## clean p(2×2)-reconstructed Si(100) surface with asymmetric dimers compared with amorphous Al2O3 bearing 7.2 OH groups per nm², initial uptake of SiHCl3 with no inhibitor, precursor at 10 Pa
transition-state theory on optB88-vdW//r2SCAN+rVV10 (no better than guessing on published processes) results
remark: r2SCAN+rVV10 missed its lab check on sticking probabilities; first steps on ideal surfaces, not a film's selectivity; one patch of a glass that a learned potential made; the slab has a lower form; this approach missed its lab check on selectivity
log10 of the uptake rate on bare Si over that on Al2O3 (400 °C): -2.5
log10 of the uptake rate on bare Si over that on Al2O3 (500 °C): -2.5
log10 of the uptake rate on bare Si over that on Al2O3 (600 °C): -2.6